Computed values

We ran r2SCAN+U on brannerite-type MnV₂O₆ and found that its bulk modulus B0 is 80 GPa. When Mn2RuGe (P4/mmm) is calculated with r2SCAN, the calculated E_gap is 0.0 eV.